DFT results

Q: What does PBEsol + Landauer transport give for the hcp Ru (10-11)[1-210] symmetrical tilt grain boundary containing Mo (substituting for Ru, 2.53 solute atoms per nm²) (remark: the same calculation in r2SCAN missed its lab check on pure metals' clean boundaries; may not be converged)?
A: The ΔγGB (specific resistance change from the clean GB) is 0.055 fΩ m², the areal resistance is 0.339 fΩ m², the mean electron reflectivity is 35.4 % and the Landauer conductance divided by cross-sectional area is 1.044 ×10¹⁵ S/m².

Task: estimate the LAK + Landauer transport result for the Al-containing symmetric tilt CSL boundary Σ13 (320)[001] in fcc-Cu (substituting for Cu, 1.45 solute atoms per nm²) (remark: the same calculation in r2SCAN missed its lab check on pure metals' clean boundaries; may not be converged).
Answer: ΔγGB (specific resistance change from the clean GB) 0.002 fΩ m², areal resistance 0.122 fΩ m², mean electron reflectivity 12.4 % and Landauer conductance divided by cross-sectional area 1.017 ×10¹⁵ S/m²

Q: What does r²SCAN + Landauer transport give for the bcc Mo Σ3 (112)[1-10] coherent twin boundary with Ru at the boundary (substituting for Mo, 1.37 solute atoms per nm²) (remark: this method missed its lab check on pure metals' clean boundaries; may not be converged)?
A: The ΔγGB (specific resistance change from the clean GB) is 0 fΩ m², the areal resistance is 0.661 fΩ m², the mean electron reflectivity is 44.2 % and the Landauer conductance divided by cross-sectional area is 0.6693 ×10¹⁵ S/m².